Simulation summary

| compound | space group | functional | remark | magnetic moment [μB per atom] |
|---|---|---|---|---|
| Sr2LuTaO6 | C2/m | r2SCAN meta-GGA | - | 0.00 |
| Heusler Cu$_2$ZrAl | Fm$\bar{3}$m, no. 225 | r2SCAN meta-GGA | - | 0.00 |
| Ni2RhPt2 | P4mm | r2SCAN meta-GGA | the magnetic order is undecided | 0.00 |
| wurtzite MgS | P63mc | r2SCAN meta-GGA | - | 0.00 |
| RbLuSe$_2$ | P6$_3$mc, no. 186 | r²SCAN+rVV10 | - | 0.00 |
| Ir3Be2 | I4/mmm | r2SCAN meta-GGA | - | 0.00 |
| BaCu$_3$Se$_3$ | Cmcm, no. 63 | r2SCAN meta-GGA | - | 0.00 |
| Pt$_3$Ge | I4/mcm, no. 140 | r2SCAN meta-GGA | - | 0.00 |
| PbCl$_2$ | Fm$\bar{3}$m, no. 225 | r2SCAN meta-GGA | - | 0.00 |
| Zr$_2$Cu$_3$Al$_{10}$ | P4/mmm, no. 123 | r2SCAN meta-GGA | - | 0.00 |
| hcp Ru | P6$_3$/mmc, no. 194 | DFT (PBE) | - | 0.00 |
| Pt$_2$NiAl | I4/mmm, no. 139 | r2SCAN meta-GGA | - | 0.00 |